First-principles data

At the r²SCAN level, the (001) surface of In8Sn (I4/mmm) (7.5 Å film) shows a surface energy per unit area of 0.3 J/m².
According to HSE12s, the (110) Ca1 Cu1 Ga1 La1 surface (F-43m, #216) (5.1 Å slab) (remark: doubtful: it includes the strain energy of another functional's geometry) has a surface energy per unit area of 0.8 J/m².